gaseous ZnEtCl, name: chloro(ethyl)zinc
functional: B2GP-PLYP-D3(BJ)//ωB97X-D3(BJ)
remark: not checked against measurements
first adiabatic ionization energy: 9.52 eV
EA_adiab: 0.17 eV
anion vertical detachment energy: 1.18 eV